Simulation summary

* Zr2SnPt (Amm2), 3 + 3 superlattice: GGA-PBEsol average distance d_avg from Pt to the 9 nearest atoms 2.851 angstrom